DFT results

Compound, System, Functional, Remark, Result
amorphous In-Ga-Zn oxide (In:Ga:Zn = 2:1:3), "Zn atom (bonded to 4 O; 2.64 Å from the defect) at an O vacancy holding one H (charge -1; as H on metal; the missing O was bonded to 3 In and 1 Zn; nearest metals In at 2.0 Å, In at 2.1 Å, Zn at 2.4 Å, Zn at 3.2 Å and Zn at 3.2 Å)", HSE06 on r2SCAN geometries, "such values missed their lab check; a learned potential made the glass; it may ionize in a larger cell; metals trap two of the electrons, and in HSE06 such forms are almost never as stable as charge +1; includes a lasting rearrangement of the glass", quadrupole coupling C_Q of ⁶⁷Zn 19.7 MHz
unsupported (-111) nanosheet comprising 6 cationic layers of m-Hf0.5Zr0.5O2 (P21/c), "Hf and Zr in alternate planes, with 2 H2O taken up on each face, doped with 1 Sr for Hf and 1 O vacancy per 44 Å² cell, dopants in the second cation layer at the face with the higher vacuum level before doping", one-shot HSE06 on r2SCAN+rVV10 orbitals and geometries, not checked against measurements, solution energy (taking up rock-salt SrO and giving off monoclinic HfO2) 1.387 eV per Sr